First-principles data

Calculations on cubic Ti<sub>2</sub>C in Fd-3m with r2SCAN meta-GGA yield a volumetric mass density of 4.47 g cm⁻³, a formation energy ΔE<sub>cp</sub> relative to the most competing phases of 5 meV atom⁻¹, a cohesive energy of 6.41 eV per atom and an electronic DOS g(E<sub>F</sub>) of 0.38 per eV per atom.

With r2SCAN meta-GGA, we obtain for cubic Hf<sub>3</sub>Zn<sub>3</sub>N in Fd-3m a volumetric mass density of 11.63 g cm⁻³, a formation energy ΔE<sub>cp</sub> relative to the most competing phases of -33 meV atom⁻¹, a cohesive energy of 4.84 eV per atom and an electronic DOS g(E<sub>F</sub>) of 0.46 per eV per atom.